Calculated properties

formula, system, method, remark, net Bader charge per area of the lower Al3Sc [e/nm²], net Bader charge per area of the upper RhAl [e/nm²]
L12 Al3Sc(111) / CsCl-type RhAl(110) junction, "listed from the bottom up, matched at 5:12 surface cells, strained by up to 1.5%, each crystal's close-packed rows turned from the last one's by 19°", r2SCAN meta-GGA, an idealized interface, 5.1, -5.1